Calculated properties

Calculations on MoSeTe in R3m (under biaxial strain of -1% in the (0001) plane) with GW (G0W0 from PBE) yield a computed lowest direct band-gap energy E_dir of 1.536 eV.

Calculations on CuBiCl₄ in C2/m with PBE+D3(BJ) (remark: doubtful) yield a directional harmonic mean hole mass ⟨1/m_h*⟩⁻¹ of 2.345 mₑ.

With DFT (PBEsol), we obtain for MgN₂ in I4/mmm a lowest optical-branch frequency at the BZ center (negative for an imaginary mode) of 182.6 1/cm.

With MACE-MPA-0 (machine-learned potential), we obtain for PbZn₄SeTe₄ in R3m an E_form of -0.45 eV atom⁻¹.

With WC, we obtain for WMo2CrN4 in P3m1 (remark: doubtful) a N(E) within ~0.2 eV of E_F of 0.474 states/eV per atom.

With DFT (r2SCAN), we obtain for a sheet of Sn2BiNbO6 (+3.2% biaxial strain in its plane) a mean in-plane 2D stress (positive = tensile) of 3.722 N/m.

With B3LYP, we obtain for ordered Hf₀.₅Zr₀.₅O₂ in P4̄m2 (-1.5% strain applied along the [001] axis) a computed lowest direct band-gap energy E_dir of 6.196 eV.

Calculations on a 2D slab of ordered MoSe₀.₅S₁.₅ (uniaxial Δa/a_0 = -1.6%, with a the shortest lattice vector) with PW91 yield an electron affinity (EA) of 3.96 eV.

With PBE0, we obtain for ordered Sc₀.₅Al₀.₅N in P3̄m1 (under biaxial strain of +1.5% in the (0001) plane) a computed lowest direct band-gap energy E_dir of 3.371 eV.

Calculations on ScGaAlN3 in P3m1 with DFT (PBEsol) yield a density of 4.237 g/cm³, a mean nearest-neighbor separation of 1.949 Å, a cell parameter a of 3.225 Å, a lattice parameter c of 7.992 Å and an average nearest-neighbor distance at the 4-coordinate Sc site of 2.047 Å.

With PET-MAD-S 1.6 (machine-learned potential), we obtain for Ag₅FCl₄ in I4/mmm an E_form of -0.70 eV atom⁻¹.

Calculations on CuPt-ordered InP₀.₅As₀.₅ with DFT (PBEsol) (remark: doubtful) yield an arithmetic mean of the Voigt and Reuss shear moduli of 28.25 GPa, a VRH-averaged elastic modulus E of 73.13 GPa, an elastic modulus C11 of 103.4 GPa, an elastic modulus C12 of 42.28 GPa, an elastic modulus C13 of 33.09 GPa and an elastic modulus C33 of 110.1 GPa.